When a Fe-on-Hf substitution (Fe_Hf) in monoclinic hafnium dioxide (P2_1/c, no. 14) (charge +1, spin 5/2, about C1 symmetry, nucleus: O with 1 Fe at 2.05 Å and 3 Hf at 2.10 to 2.22 Å, 2.05 Å from the atom with the most spin) is calculated with r²SCAN on HSE06 geometries (remark: in a test radical the isotropic part was over 25% off the all-electron value), the ¹⁷O hyperfine coupling (Axx + Ayy + Azz)/3 is -14.9 MHz and the oxygen-17 anisotropic hyperfine constant b, defined by A∥ = a + 2b is -3.54 MHz.
When a substitutional Zn impurity (Zn_C) in diamond (carbon) (energetically preferred configuration in each charge state) is calculated with HSE, the ΔE_form at ε_vol = -1.5% (hydrostatic), q = -1, EF at VBM is 452 meV, the ΔE_form at ε_vol = +1.5% (hydrostatic), q = -1, EF at VBM is -443 meV, the formation energy shift for q = -1 at EF = EV under -2% in-plane biaxial strain on (001), energetically preferred orientation is 810 meV, the formation energy shift for q = -1 at EF = EV under +2% in-plane biaxial strain on (001), energetically preferred orientation is -1446 meV, the strain-induced shift in formation energy for the lowest-energy defect orientation, uniaxial stress along [110], -1% strain, q = -1, EF = E_VBM is 130 meV and the strain-induced shift in formation energy for the lowest-energy defect orientation, uniaxial stress along [110], +1% strain, q = -1, EF = E_VBM is -363 meV.